DFT results

Q: What does HSE06 on r²SCAN geometries give for an O atom (bonded to 2 In and 1 Ga; 3.63 Å from the defect) at an O vacancy (charge +2; the missing O was bonded to 3 In; nearest metals In at 2.4 Å, In at 2.6 Å, In at 2.9 Å, Zn at 3.1 Å and In at 4.0 Å) in amorphous InGaZnO4 of low density (4.75 g/cm³) (remark: such values missed their lab check; a learned potential made the glass; the sign means little, as η is near 1)?
A: The NQCC C_Q for ¹⁷O is 4.36 MHz.